Calculated properties

Task: estimate the HSE12+SOC result for Ta₅W₃N₆ (space group C2/m).
Answer: volume 11 Å3/atom

Task: estimate the r2SCAN result for La₂CoGa₈ (space group P4/mmm) (uniaxial [100] strain of +1%).
Answer: volume 20 Å3/atom

Q: What does SevenNet-l3i5 (machine-learned potential) give for TiPt₂Al₄ (space group R3̄m)?
A: The volume is 16 Å3/atom.

Q: What does PBEsol give for V₁₀NbW (space group C2/m) (ordered, space group C2/m)?
A: The volume is 14 Å3/atom.